Q: What does r2SCAN's bands with HSE06's correction to the gap (with spin-orbit coupling) give for Cs3Au3Bi2 [R-3m] (temperature: 300, doping: 20)?
A: The calculated band gap (+) or band overlap (−) with spin–orbit coupling is 1.46 eV.